Calculated properties

Task: estimate the PBEsol result for Ba2SrTi3O9 (Amm2).
Answer: formation enthalpy -3.24 eV atom⁻¹

Q: What does PBEsol give for ScNbO4 (Cmmm)?
A: The formation enthalpy is -3.14 eV atom⁻¹.